First-principles data

Formula; Method; Remark; Dissociation energy D_0 [eV]
gas-phase dissociation InMe3(SMe2)⁺ → InMe3 + Me2S⁺; ωB97M-V//ωB97X-D3(BJ); not checked against measurements; 1.67